DFT results

[MACE-MPA-0 (machine-learned potential)] MgHg5Se6 in R3: compression modulus = 39 GPa
[DFT-PBEsol] Nb2Co2Al in Immm: compression modulus = 207 GPa
[DFT-r2SCAN] KSrSb in P63/mmc: compression modulus = 27 GPa
[DFT-r2SCAN] RbGaBiH in P3m1: compression modulus = 24 GPa
[DFT-PBEsol] Lu3CP in Cmcm, using the Sc3CP cell parameters: compression modulus = 164 GPa
[PET-MAD-S 1.6 (machine-learned potential)] Sc2In3AlN6 in P3m1: compression modulus = 206 GPa
[DFT-r2SCAN] La2AgPb in Fm-3m: compression modulus = 53 GPa
[PET-OMat-S (machine-learned potential)] LaRuGa3 in I4mm: compression modulus = 72 GPa
[PET-OMat-S (machine-learned potential)] Ti3MoCu2 in P-3m1: compression modulus = 138 GPa
[PET-OMat-S (machine-learned potential)] Ni6PtGe4 in P3m1: compression modulus = 153 GPa
[DFT-r2SCAN] CdGa2S2Se2 in P1: compression modulus = 41 GPa
[PET-OMat-S (machine-learned potential)] Mg4Pt3Hg in P4/mmm: compression modulus = 100 GPa
[PET-OMat-S (machine-learned potential)] copper(II) diphosphate (Cu2P2O7) in P21/c: compression modulus = 91 GPa
[SevenNet-0 (machine-learned potential)] Mg2LuSbO6 in R3: compression modulus = 150 GPa
[MACE-MPA-0 (machine-learned potential)] FePt2Mn6 in C2/m (remark: not the ground state): compression modulus = 114 GPa
[DFT-r2SCAN] ordered TiFeRhIn0.5Al0.5 in P-4m2: compression modulus = 202 GPa
[DFT-HSE06] TiTaNbCo in F-43m (remark: doubtful: a missing or small moment may come from starting with too little spin, or none): compression modulus = 183 GPa
[MACE-MPA-0 (machine-learned potential)] Sn5Ge10Pb in P3m1: compression modulus = 52 GPa
[DFT-PBEsol] ordered Ga0.2Al0.8As0.4Sb0.6 in I-4m2: compression modulus = 59 GPa
[DFT-PBEsol] Cr2As in Fm-3m (remark: not the ground state): compression modulus = 154 GPa
[DFT-r2SCAN] TiNb2WC4 in R3m: compression modulus = 315 GPa
[DFT-PBEsol] PdCoIn4 in P4/mmm: compression modulus = 96 GPa
[r²SCAN+D3(BJ)] TiTa2NbS8 in P2/m: compression modulus = 48 GPa
[DFT-PBEsol] Y2Mg3Si2 in C2/m: compression modulus = 65 GPa